First-principles data

Task: estimate the HSE06 hybrid DFT result for CuIn2PS2(100) [No. 119] (top layer CuIn2PS2, then CuIn2PS2, from the bulk band edges).
Answer: electron affinity 4.54 eV

Q: What does HSE06 hybrid DFT give for BiIn2Te4(110) [No. 126] (top layer half a layer of Bi, then Te, from the bulk band edges)?
A: The electron affinity is 3.66 eV.

Task: estimate the HSE06 hybrid DFT result for TlAlI4(010) [No. 14] (top layer I (out of AlI2), then I, AlI (out of AlI2) and I, from the bulk band edges).
Answer: electron affinity 2.69 eV

Task: estimate the HSE06 hybrid DFT result for AgZnScF6(10-10) [No. 163] (top layer half a layer of Ag2F4, then ZnSc, from the bulk band edges).
Answer: electron affinity 3.04 eV

Task: estimate the HSE06 hybrid DFT result for monoclinic Dy2O3(100) (top layer half a layer of O, then DyO, from the bulk band edges) (remark: 4f levels left out).
Answer: electron affinity 1.70 eV

Task: estimate the r2SCAN+rVV10 result for GaAlSb2(110) [No. 122] (top layer GaAlSb2, then GaAlSb2, from the bulk band edges).
Answer: electron affinity 3.75 eV

Q: What does r2SCAN meta-GGA give for Ag3FeF8(110) [No. 1] (top layer 2 F, then F and F, from the bulk band edges)?
A: The electron affinity is 8.18 eV.

Task: estimate the HSE06 hybrid DFT result for the (001) surface of Ba2HfTe2S2 [I4/mmm] (ending in Te over Ba, from the bulk band edges).
Answer: electron affinity 4.28 eV

Task: estimate the r2SCAN+rVV10 result for Ba3AgUS6(01-12) [No. 167] (top layer half a layer of BaAg, then S, from the bulk band edges).
Answer: electron affinity 2.31 eV

Task: estimate the HSE06 hybrid DFT result for the (11-1) surface of Ag2TeSeS2 [Cc] (ending in 0.5 Ag (out of AgSe) over S, from the bulk band edges).
Answer: electron affinity 3.90 eV

Task: estimate the r2SCAN meta-GGA result for Mg2TaN3(20-1) [No. 15] (top layer Mg2TaN3, then Mg2TaN3, from the bulk band edges).
Answer: electron affinity 2.78 eV

Q: What does HSE06 hybrid DFT give for tetragonal Al2S3(112) (top layer half a layer of AlS2, then AlS2 and S, from the bulk band edges)?
A: The electron affinity is 4.29 eV.